SCAN run on Si3Ge [P-4m2] finished: highest zone-centre vibration of the computed cell = 497.6 cm⁻¹, energy of mixing from Ge and Si in the Fd-3m structure = 16.82 meV/atom
SevenNet-0 (machine-learned potential) run on TaSbO4F2 [I-42m] finished: highest zone-centre vibration of the computed cell = 967.4 cm⁻¹
PET-MAD-S 1.6 (machine-learned potential) run on KRb3F2Cl2 [Pm] finished: highest zone-centre vibration of the computed cell = 203.5 cm⁻¹
LDA run on ScAlN2 [Pmmn] finished: highest zone-centre vibration of the computed cell = 698.0 cm⁻¹